Simulation summary

When tetragonal GaAl2P3 [#119] is calculated with DFT (r2SCAN), the calculated smallest direct gap is 2.171 eV.
When orthorhombic CaIrRh [#74] is calculated with MS-B86bl, the density of states within about 0.2 eV of the Fermi level is 0.948 states/eV per atom.
We ran DFT (r2SCAN) on Be2Zn2Se3S [Cm] and found that its static dielectric constant is 8.5.
When monoclinic MgHgS2 [#8] is calculated with DD-RSH-CAM, the calculated smallest direct gap is 2.619 eV.